First-principles data

Calculations on Al at the Σ11 (113)[1-10] symmetric tilt grain boundary in bcc Mo (one segregated atom for every 0.99 nm² of boundary) with RPBE (remark: the same calculation in r2SCAN missed its lab check) yield a ΔE<sub>seg</sub> for the most stable segregation site, bulk Mo substitutional reference (negative = attractive) of -0.38 eV.